Calculated properties

At the r2SCAN+rVV10 level, Rb2Hg3Te4 (space group Ibam, orthorhombic) shows an E_form of -0.58 eV atom⁻¹.
According to r2SCAN, CaPr2O4 (space group Pbam, orthorhombic) has an E_form of -3.41 eV atom⁻¹.
At the r2SCAN level, Ba4Fe2Po2O11 (space group Cm, monoclinic) shows an E_form of -2.10 eV atom⁻¹.
According to r2SCAN, Li6Zr2O7 (space group C2/c, monoclinic) has an E_form of -2.78 eV atom⁻¹.
At the r2SCAN+rVV10 level, Hf5Sn2Te2S10 (space group C2/m, monoclinic) shows an E_form of -1.40 eV atom⁻¹.
At the r2SCAN level, AcCrReO6 (space group F-43m, cubic) shows an E_form of -2.49 eV atom⁻¹.
According to r2SCAN, NbCoC2 (space group P4/nmm) has an E_form of 0.06 eV atom⁻¹.
According to PBE, PtSnS (space group P2_13, cubic) has an E_form of -0.57 eV atom⁻¹.
At the r2SCAN+U level, Ni3HfB2O8 (space group P21/c) shows an E_form of -2.24 eV atom⁻¹.
At the r2SCAN level, HoAgSe2 (space group P2_12_12_1, orthorhombic) shows an E_form of -1.42 eV atom⁻¹.
According to r2SCAN, ScVBO4 (space group Pnma, orthorhombic) has an E_form of -2.90 eV atom⁻¹.
At the PBE level, CaSn2F6 (space group P-1, triclinic) shows an E_form of -2.81 eV atom⁻¹.
According to r2SCAN, ordered Rb0.5K0.5BF4 (space group R-3m, rhombohedral) has an E_form of -3.25 eV atom⁻¹.
At the PBE level, KFe2Ni4Se2 (space group P4/mmm, tetragonal) shows an E_form of -0.31 eV atom⁻¹.
According to r2SCAN, EuCuSeF (space group P4/nmm) has an E_form of -2.20 eV atom⁻¹.
At the r2SCAN+D3 level, ZrSe3 (space group P21/m) shows an E_form of -1.25 eV atom⁻¹.